Formula	Space group	System	Method	Unit-cell edge length a [angstrom]	Lattice parameter c [angstrom]	Average distance from the dopant site to its 4 nearest neighbors [angstrom]	Lattice volume change on a per-atom basis [%]
Cu2Mg2Sr3As4	No. 164	Ca dopant on a Mg site (Ca_Mg), 1/8 substitution	r²SCAN	4.340	16.02	2.768	1.340